Calculated properties

substitutional La at the Al site in amorphous Al2O3 between two Ru(0001) electrodes, 4.1 angstrom from the electrode's outer atomic plane at interface no. 1, inside non-crystalline Al2O3, bonding partners 5 O, 10.5×10¹³ per square centimetre by HSE (remark: one site in one model; the defect moves or rebonds away from this site; run without spin) -> Bader charge transfer from defect to electrode, in electrons gained by the electrode 0.03, shortest bond distance from the La atom, to a neighboring O 2.270 Å, Bader charge of the La atom 2.22 e